Sc3GaN4 in C2/m
functional: DFT-HSE06
computed energy band gap: 1.59 eV

HfSiO4 in F-43m
functional: HSE06@PBE
computed energy band gap: 6.37 eV
observed: HfSiO4 (amorphous): band gap 6.0 eV

CoPt2NiSi2 in R3m, at 20 GPa
functional: DFT-PBEsol
computed energy band gap: 0.00 eV

Al2PSb in P-4m2
functional: PBE0
computed energy band gap: 1.89 eV